Computed values

* hydroxylated (0001) surface of α-Al2O3 with a bridging OH density of 15.3 nm⁻², N atom (in C4H12N2Zr; bonded to 2 C and Zr; accepting an H bond from O; one of 2 alike) of the adsorbed product of the step O-H* + O-Zr(NMe2)3* → (O)2Zr(NMe2)2* + HNMe2 (earlier: Zr(NMe2)4 binds at O-H and loses NMe2 as HNMe2), at a coverage of 0.73/nm²: PBEsol ΔSCF on r2SCAN+rVV10 geometries (remark: not checked against measurements; the product may have lower forms) change in N 1s binding energy from that of N bonded to 2 C and Zr in tetrakis(dimethylamino)zirconium vapour -1.25 eV
* p(2×2) asymmetric-dimer reconstruction of clean Si(100), N atom (bonded to H and 2 C, and to Si of the surface) of intact adsorbed HNEt2, at a coverage of 0.85/nm²: PBEsol ΔSCF on r2SCAN+rVV10 geometries (remark: not checked against measurements) core-level N 1s binding-energy shift (relative to N bonded to H and 2 C in gaseous HNEt2) 1.48 eV
* a-SiO2 (4.1 OH/nm²), N atom (in C8H25MoN4; bonded to H, 2 C and Mo) of reacted Mo(NMe2)4 (turned into C8H25MoN4 (with H from the slab, on O)), at a coverage of 0.69/nm²: PBEsol ΔSCF on r2SCAN+rVV10 geometries (remark: not checked against measurements; one small patch, and a learned potential made the glass; the surface is metastable, as it has a lower form; other products may be lower) core-level N 1s binding-energy shift (relative to N bonded to 2 C and Mo in gaseous Mo(NMe2)4) 1.68 eV
* beta-Si3N4, H_i–C_Si, charge -3, atom: N with 1 C at 1.53 Å and 2 Si at 1.69 to 1.74 Å, 1.5 Å from the defect: PBEsol ΔSCF on r2SCAN geometries (remark: such values missed their lab check) nitrogen 1s core-electron binding energy minus its value at the same site in the defect-free lattice -1.23 eV, N 1s core-level binding energy shift relative to the average over N sites in the perfect crystal -1.52 eV